Simulation summary

| formula | symmetry | system | method | result |
|---|---|---|---|---|
| Ta2Nb2CN | P3m1 | biaxial ε∥ = -2%, (0001) plane | r²SCAN | perpendicular strain ε⊥ along the (0001) normal 1.568 % |
| CaLi2As2 | P-3m1 | - | PBEsol | ΔHf -0.57 eV atom⁻¹ |
| CuAuIn4 | P4/mmm | - | mBEEF | volume 22.0 Å³ per atom |
| InAl2P2Bi | I-4m2 | - | PBEsol | volume 25.5 Å³ per atom |
| Bi3O4Br | P4/mmm | - | HSE06 | calculated Eg^dir 2.668 eV; median ħω of optical transitions 7.274 eV |
| Pb4Sn2SeSTe4 | Cm | - | PET-OMat-S (machine-learned potential) | ΔHf -0.41 eV atom⁻¹ |
| In4Al3As2Sb5 | R3m | +3% uniaxial strain along [0001] | BEEF-vdW | volume 32.9 Å³ per atom |
| MgCd2HgS4 | Pm | +1.2% uniaxial strain parallel to [001] | PBEsol | softest optical mode frequency at q = 0 (negative if unstable) 29.57 cm⁻¹ |